Calculated properties

When Nb on Hf's site next to a vacancy of O in monoclinic HfO2 in P21/c (on the O site with 3 Hf neighbours at a mean 2.08 Å, net spin 1 μB at charge -2 and 2 μB at charge -3, in a metastable form at charge -2) is calculated with HISS (remark: a lower electronic state was found; the spin is unsure; such values missed their lab check), the relaxation energy (charge -2, from the geometry of charge -3) is 0.80 eV, the Huang Rhys factor (charge -2, from the geometry of charge -3) is 27, the effective phonon energy (charge -2, along the -2/-3 configuration coordinate) is 22 meV, the relaxation energy (charge -3, from the geometry of charge -2) is 1.05 eV, the Huang Rhys factor (charge -3, from the geometry of charge -2) is 33 and the effective phonon energy (charge -3, along the -2/-3 configuration coordinate) is 26 meV.